We ran MACE-MPA-0 (machine-learned potential) on Na3LiZn2S4 (Imm2) and found that its formation energy is -0.95 eV/atom.
When KMnH3 (Pm-3m) (spins ferromagnetic) is calculated with GGA-PBEsol, the formation energy is 0.01 eV/atom.
We ran MACE-MPA-0 (machine-learned potential) on Cu2AsBr (R3m) (remark: doubtful: it relaxed to a cell whose proportions differ from the given one's by over 8%) and found that its formation energy is -0.05 eV/atom.
We ran r²SCAN on ZnSnO3 (Cm) (remark: doubtful: it includes the strain energy of another functional's geometry) and found that its formation energy is -1.54 eV/atom.